Crystal & Symmetry & Case & Theory & Remark & Result \\
\hline
BiAg₂IO₆ & #2 & - & hybrid DFT (HSE06) & - & calculated bandgap 1.98 eV \\
IrCaO₄ & #13 & - & hybrid DFT (HSE06) & - & calculated E_g (direct) 2.17 eV; ρ 6.36 g cm⁻³; E_compound − E_competing phases 59 meV per atom \\
Ru2VO7 & P42/mmc & - & r²SCAN+rVV10 & - & volume 11.8 Å3/atom \\
ReHgCl₆ & #146 & (01-15) face & r²SCAN+rVV10 & may be polar & surface energy 0.27 J/m^2 \\
V6C5 & Cmmm & no spin & DFT (r2SCAN) & - & E_form -0.53 eV/atom \\
Cu₄MgLa & #216 & (210) face & DFT (r2SCAN) & - & surface energy 1.26 J/m^2 \\
PdCu₃O₄ & #65 & - & r²SCAN+U+rVV10 & the magnetic order is undecided & magnetic moment per atom 0.00 μ_B/atom \\
Cu₂PdNi & #123 & - & DFT (r2SCAN) & - & E_form 0.01 eV/atom \\
copper(II) chloride & #88 & - & a test of r²SCAN+U's magnetic order (no splitting calculated) & not an altermagnet & average altermagnetic splitting ⟨ΔE⟩ from HSE06 0.000 eV \\
Cs3ReF8 & I4/mmm & - & DFT (r2SCAN) & - & E_form -2.71 eV/atom \\
Re₂Fe₂Mg₂O₉ & #165 & - & hybrid DFT (HSE06) & - & calculated E_g (direct) 1.84 eV \\
Sr7Ni2Pd15 & P-3m1 & (0001) surface & DFT (r2SCAN) & - & surface energy 1.02 J/m^2 \\
Sn₅In₂V₃ & #38 & - & DFT (r2SCAN) & - & volume 25.1 Å3/atom \\
ScSbN & #99 & - & r²SCAN+rVV10 & - & E_form -1.46 eV/atom \\
Fe2PtH & I4mm & - & DFT (r2SCAN) & - & highest magnetic moment on any atom 2.83 μ_B; spontaneous magnetization 0.00 T; abs(P(E_F)) 0.00 %; energy by which FM order is favored over the best competing order -17 meV per magnetic atom \\
BiSbF & #14 & - & r²SCAN+rVV10 & - & magnetic moment per atom 0.00 μ_B/atom \\